Computed values

Within r2SCAN, a N_i× center in In3Ga5N8 in Pm, #6 (32-atom cell, from the pure elements) is found to have an E_f of 3.71 eV. Within rev-vdW-DF2, TaIr3 (0001) in R-3m, #166 (17.8 Å film) is found to have a calculated band gap of 0.00 eV.